Calculated properties

Compound & Symmetry & Method & Phonon-limited resistivity at 300 K [μΩ cm] \\
\hline
Ga2Ag2MgSr & #164 & DFT (r2SCAN) & 15.6 \\